First-principles data

Crystal	Space group	System	Functional	Result
AlFe3Sc2	P6_3/mmc, hexagonal	(10-10) facet, terminated by Sc2Fe over 2 Fe	DFT-r2SCAN	moment within spheres of topmost atoms (Fe) 2.77 μB
Co5Ni4	I4/mmm	(100) surface, ending in Co2Ni over CoNi2	DFT-r2SCAN	moment within spheres of topmost atoms (Ni) 0.95 μB; moment within spheres of topmost atoms (Co) 2.11 μB